Calculated properties

Compound & Symmetry & Case & Functional & Remark & Result \\
\hline
BaAl2Si2 & Pnma & r2SCAN structure, axes b < a < c & r²SCAN + Boltzmann transport with a constant relaxation time & this method missed its lab check on Hall coefficients for a constant mean free path; its Fermi surface is small, so slight doping could change this greatly; the mean Hall coefficient's sign depends on the scattering that is assumed; so anisotropic that a polycrystal's value can lie far from the mean & ordinary RH (B ∥ a, B → 0, 295 K) -4.59 ×10⁻¹⁰ m³/C; ordinary RH (B ∥ b, B → 0, 295 K) -10.7 ×10⁻¹⁰ m³/C; 295 K low-field ordinary Hall coefficient (B along c, electrons negative, holes positive) -60.1 ×10⁻¹⁰ m³/C; low-field ordinary Hall constant at 295 K, averaged over field directions (positive if hole-like) -25.1 ×10⁻¹⁰ m³/C \\
bare molybdenum(110) & - & MoOF4 adsorbed on a full inhibitor layer of bis(dimethylamino)dimethylsilane (bound by SiMe2(NMe2)2 → SiC6H17N2* + ½ H2; 2.0 per nm²), less one molecule per cell,, 1.54 nm² supercell & rev-vdW-DF2//r²SCAN+rVV10 & not checked against measurements & molecular adsorption energy (negative if bound) -3.88 eV \\
gaseous TiFCl & - & name: chlorofluorotitanium & B2GP-PLYP-D3(BJ)//ωB97X-D3(BJ) & not checked against measurements & IP_ad 7.98 eV \\
Ta(HBr)(NH2)Br3 adsorbed on the nitrogen-terminated (10-11) face of epsilon-phase TaN & - & - & rev-vdW-DF2 & - & Ta-N bond length of the adsorbed species 2.23 Å; N-H bond length of the adsorbed species 1.03 Å \\
MgO & - & Y incorporated on the Mg sublattice (Y_{Mg}), charge state +1, free-carrier scattering neglected, defect concentration 1 × 10²⁰ cm⁻³ & HSE06 (partly with r²SCAN force constants) + T-matrix and Boltzmann transport & the same calculation in r2SCAN missed its lab check on dopants that give free carriers & κL (300 K, defect mass perturbation only) 45.5 W/mK \\
gaseous NiCl2(PH3) & - & name: dichloro(phosphine)nickel & ωB97M-V without VV10//ωB97X-D3(BJ) & - & molecular dipole moment 4.84 D \\
amorphous-phase InGaZnO4 & - & Ga atom (bonded to 4 O; 3.28 Å from the defect) at interstitial H (charge -1; as a hydroxyl; nearest metals Zn at 2.3 Å, Zn at 2.5 Å, Zn at 2.6 Å, In at 2.7 Å and Ga at 3.3 Å) & r²SCAN & not checked against measurements; a learned potential made the glass; it may ionize in a larger cell; metals trap two of the electrons, and in HSE06 such forms are almost never as stable as charge +1; without the cell's charged background, about 0.2 eV higher per unit of positive charge; with the core hole its sign may differ & initial-state contribution to the Ga 1s binding energy shift from the average over Ga atoms in the defect-free film -0.22 eV; initial-state Ga 1s core-level shift (CLS) from the same atom's binding energy in the pristine structure -0.19 eV \\
O(2×2)/Ru(0001) surface with hcp-site O at 1/4 ML coverage & - & surface O atom (bonded to 3 Ru, and to Al of the adsorbate; 0.1 Å above the adsorbate-free surface's top heavy atom) beside intact adsorbed AlMe3, 0.99 nm⁻² coverage & PBEsol ΔSCF on r²SCAN+rVV10 geometries & its lab check passed, but had no case like this; partly dissociated, with a bond stretched by over 18%; at best metastable, as a reacted form is lower & O 1s core-level binding energy (CLBE, Fermi-level reference, aligned to one measured peak) 530.97 eV \\
amorphous SiO2 with 4.1 OH per 100 Å² of surface & - & MoO2Cl2 adsorbed on a full inhibitor layer of butyl(dimethylamino)dimethylsilane (bound by SiMe2(nBu)(NMe2) + H* → SiC6H15* + C2H7N; 2.1 per nm²), less one molecule per cell,, 1.45 nm² supercell, gas pressure 10 Pa & transition-state theory on HSE06-D3(BJ)//r²SCAN+rVV10 & not checked against measurements; one patch of a glass that a learned potential made; the slab has a lower form; with estimated vibrations & log10 θeq of the intact molecule at 400 °C, neglecting reactions -7.4 \\
non-crystalline In-Zn oxide of metal composition In:Zn = 1:3 & - & O atom (bonded to 3 In and 2 Zn; 3.48 Å from the defect) at interstitial H (charge +1; as a hydroxyl; nearest metals Zn at 2.4 Å, Zn at 2.5 Å, Zn at 2.5 Å, Zn at 2.5 Å and In at 2.6 Å) & r²SCAN & such values missed their lab check; a learned potential made the glass; the sign means little, as η is near 1 & ¹⁷O QCC (C_Q) 1.44 MHz; quadrupolar asymmetry parameter ηQ 0.99 \\
the reaction Ta(CH3O)2* + H* → Ta(CH3O)* + CH3OH* on Si-terminated TaSi2(10-12) & - & - & harmonic transition-state theory on optB88-vdW//rev-vdW-DF2 & the same calculation in rev-vdW-DF2 missed its lab check on barriers; a lower path, on which other bonds change too, may exist & log10(kf/s⁻¹) at 200 °C, per site at unit coverages -4.4; log10(kf/s⁻¹) at 300 °C, per site at unit coverages -1.3; log10(kf/s⁻¹) at 400 °C, per site at unit coverages 1.0; log10 of the site-normalized backward rate constant in s⁻¹ at unit coverages, 300 °C 8.1 \\
aqueous-phase complexation reaction TaO(OH)3(H2O)2 + C7H5NO4 ⇌ Ta(C7H3NO4)(OH)3(H2O) + 2 H2O & - & ligand, in any protonation state: dipicolinate & r²SCAN-D4/SMD//B3LYP-D4 with 12 explicit outer waters & not checked against measurements, and ωB97M-V/SMD's mean absolute error on binding constants is 1.8 log units & log Keq at 25 °C 13.3 \\
CH2CH* on Al/Rh-terminated RhAl(110) & - & - & rev-vdW-DF2 & this method missed its lab check & ΔE_form (ref. CH4(g) and H2(g)) 2.01 eV \\
bare W(110) & - & reaction [C4H10N]* + HfCp(NMe2)3 → NMe2* + [C4H10N]Hf(C5H5)(NMe2)2 (HfCp(NMe2)3 = (cyclopentadienyl)tris(dimethylamido)hafnium) at a full inhibitor layer of butylamine (bound by BuNH2 → C4H10N* + ½ H2; 6.1 per nm²), less one molecule per cell,, 1.48 nm² cell, gas at 10 Pa & transition-state theory on r²SCAN+rVV10 & not checked against measurements; from a constrained structure, not a true saddle; with estimated vibrations & log10 of the first-order pre-exponential factor for reaction of the adsorbed species in s⁻¹ at 250 °C 8.2; log10[k(250 °C)/s⁻¹] for the adsorbed precursor state reacting -65.4 \\
amorphous Al2O3 with 7.2 OH per nm² & - & reaction Mo(CO)6 → Mo(CO)5* + CO at a full inhibitor layer of 1-octanethiol (bound by OctSH + OH* → C8H17S* + H2O; 4.5 per nm²), less one molecule per cell,, 1.11 nm² cell, gas at 10 Pa & transition-state theory on r²SCAN+rVV10 & not checked against measurements; from a constrained structure, not a true saddle; one patch of a glass that a learned potential made; the slab has a lower form; with estimated vibrations & log10 of the first-order pre-exponential factor for reaction of the adsorbed species in s⁻¹ at 250 °C 12.3; log10[k(250 °C)/s⁻¹] for the adsorbed precursor state reacting -29.5 \\
amorphous In-Ga-Zn oxide (In:Ga:Zn = 2:1:1) & - & In atom (bonded to 5 O; 3.67 Å from the defect) at interstitial H (charge -1; as H on metal; nearest metals Zn at 1.5 Å, Ga at 2.1 Å, In at 2.6 Å, In at 3.2 Å and Ga at 3.5 Å) & LAK on r²SCAN geometries & such values missed their lab check, which had only other elements; a learned potential made the glass; usually not the lowest form at this charge; the sign means little, as η is near 1 & quadrupole coupling constant C_Q of ¹¹⁵In 163 MHz \\
gas-phase ion-pair formation e⁻ + Ta(NEtMe)2 → Ta(NEtMe)⁻ + NEtMe⁺ (rearranged) + e⁻ & - & - & r²SCAN-D4//ωB97X-D3(BJ) & not checked against measurements & 0 K thermochemical limit for the reaction 9.00 eV \\
aqueous cleavage of the Zn-O bond of Zn(OH)(H2O)2-OIn(OH)2(H2O) (a cluster model of an oxide of In, Ga, Zn or Sn, such as IGZO or ITO) by HF with H3O⁺ & - & explicit solvation by 3 extra waters, 1 molar etchant in preassociated form, bond from metal to entering group formed first & r²SCAN-D4/SMD//B3LYP-D4 & this method missed its lab check; the change with temperature is unreliable; the metal has fewer neighbors than in many solids, so may react far more easily than its film; the metal may hold too few waters; ωB97M-V's barriers on metals are below measured ones; forms with a further bridge, which can be much lower, were left out & log10(k_Eyring/s⁻¹) per bond at 80 °C with 1 mol/L pre-associated etchant 6.5 \\
aqueous cleavage of the Si-N bond of SiF2-NH in the ring SiF2NH(SiH2NH)2 (a cluster model of silicon nitride) by F⁻ & - & 3 additional explicit water molecules, 1 M etchant, associative mechanism & ωB97M-V/C-PCM//B3LYP-D4 & this method missed its lab check; ωB97M-V's Si-N barriers are far below those from measured etch rates & Gibbs free energy barrier at 25 °C (largest rise from the reactants or any preceding minimum) 65.8 kJ/mol; log10 k (Eyring, per bond, k in s⁻¹, 25 °C, 1 M etchant) 1.3 \\
Si & - & substitutional Re dopant (Re_{Si}) & r²SCAN with HSE06 band edges & unreliable, as a larger cell changes the relaxation energy greatly & mean phonon energy Eph for capture of an electron by the 0 charge state 42 meV \\
H-covered Rh(111) at a coverage of 4.0 H atoms/nm², starting from the clean surface & - & 0.75 nm² surface cell & r²SCAN+rVV10 & from a provisional projection; r2SCAN+rVV10's magnetism here may be an artefact & ⟨ICOHP⟩ of intact Rh–Rh back bonds, before modification, surface Rh sites taking up 1 added H -1.27 eV; bond-averaged ICOHP for intact back bonds from surface Rh with 1 added H to neighboring Rh, after modification -1.21 eV \\
dissociative (e,2e) reaction of gas-phase Al(SiCl3)Cl2 leading to neutral Al(SiCl3)Cl and the Cl⁺ ion & - & - & B2GP-PLYP-D3(BJ)//ωB97X-D3(BJ) & not checked against measurements & 0 K thermochemical limit for the reaction 17.75 eV \\
non-crystalline In–Ga–Zn oxide with [In]:[Ga]:[Zn] = 1:2:1 & - & O vacancy holding one H (charge 0; as H on metal; the missing O was bonded to 1 In and 2 Ga; nearest metals Ga at 1.9 Å, In at 2.6 Å, Ga at 2.7 Å, In at 3.0 Å and In at 3.6 Å) & HSE06 on r²SCAN geometries & not checked against measurements; a learned potential made the glass; this form is never the stable one in HSE06 & standard deviation σ of the entire In, Ga and H hyperfine pattern in ESR 786.7 mT; rms width of the whole ESR spectrum from In, Ga and H hyperfine coupling with the dominant nucleus omitted 11.4 mT; normalized participation ratio of the spin density (~170-atom cell) 0.021 \\
gas-phase ion-pair dissociation e⁻ + CFCl → CF⁺ + Cl⁻ + e⁻ & - & - & PBE0-D3(BJ)//ωB97X-D3(BJ) & not checked against measurements & 0 K thermochemical limit for the reaction 9.33 eV \\
zinc blende CSi & - & Co incorporated on the C sublattice (Co_{C}), 1E20 defects/cm3 of charge +1, Co shifted off its lattice site (interstitial-like, adjacent vacancy), phonon scattering by carriers not included & PBEsol (partly with r²SCAN force constants) + T-matrix and Boltzmann transport & the same calculation in r2SCAN missed its lab check on dopants that give free carriers; the defect's scattering is probably a little low; from a small supercell, whose images affect the defect strongly; rough, as a distortion around the defect is nearly unstable & mean defect-induced phonon scattering rate at 2 THz 430 ns⁻¹; mean defect-induced phonon scattering rate at 3 THz 14 ns⁻¹; mean defect-induced phonon scattering rate at 4 THz 19 ns⁻¹; mean defect-induced phonon scattering rate at 6 THz 230 ns⁻¹; mean defect-induced phonon scattering rate at 8 THz 170 ns⁻¹; mean defect-induced phonon scattering rate at 12 THz 160 ns⁻¹ \\
formation of the neutral aqueous complex [AuBr3(H2O)] from [AuBr2(H2O)2]⁺ and Br⁻ with release of H2O & - & - & PBE0-D3(BJ)/SMD//B3LYP-D4 with no outer waters & the same calculation in ωB97M-V/SMD missed its lab check; the method's mean absolute error on like measurements is 8.8 log units & log K for binding at 25 °C 20.9 \\
the Si vacancy on Ni/Si-terminated fluorite NiSi2(331) & - & ideal cut, lowest-energy termination & GGA-PBEsol & the same calculation in r2SCAN missed its lab check on pure metals' adatoms; this ideal face wouldn't be stable in equilibrium & hopping barrier along [-110] 1.05 eV; migration energy barrier transverse to [-110] 1.59 eV \\
Pt(111) with 0.9 Cl/nm² on the terrace & - & etch step *PtCl2 + *Cl → PtCl3(g) (the Pt is an adatom, and takes Cl from the terrace), 1.07 nm² surface cell & rev-vdW-DF2//r²SCAN+rVV10 & not checked against measurements; its electronic state is in doubt & reaction energy to the adsorbed products, before desorption -0.02 eV \\
HCl adsorbate on the (110) face of fluorinated rutile GeO2, 5.6 terminal F/nm² and 5.6 bridging F/nm² & - & molecular adsorbate, areal density 0.93 nm⁻² & RPBE-D3//r²SCAN+rVV10 & not checked against measurements; depends on the slab's thickness & adsorption energy, defined as E(adsorbate/surface) − E(surface) − E(free adsorbate) -0.23 eV \\
gaseous AlBr2I & - & - & PBE0-D3(BJ) & - & permanent dipole moment 0.35 D; HOMO energy -8.10 eV; calculated HOMO-LUMO gap (E_LUMO − E_HOMO) 6.31 eV; zero-point vibrational energy 8.9 kJ/mol; standard-state entropy at 298 K 361 J/(mol K) \\
amorphous Ga2O3 & - & O atom (bonded to 3 Ga at 1.80 to 2.14 Å) (the higher in coupling of 2 such), defect-free, quenched sample 4 & r²SCAN & such values missed their lab check; a learned potential made the glass & ¹⁷O QCC (C_Q) 5.41 MHz; quadrupolar asymmetry parameter ηQ 0.48 \\
θ-CuAl2(001) slab with Al termination and a NH2 adsorbate layer & - & surface cell area 1.46 nm² & RPBE//rev-vdW-DF2 & not checked against measurements; the surface itself rearranges; at best metastable in rev-vdW-DF2; lies above a mixture of thinner and denser layers in rev-vdW-DF2; may be far too high, as forms that rebuild the surface were set aside & mean reaction energy per adsorbate for forming the adlayer from NH3(g) and H2(g), at 12.3 nm⁻² -0.23 eV; mean reaction energy per adsorbate for forming the adlayer from NH3(g) and H2(g), at 13.7 nm⁻² -0.10 eV \\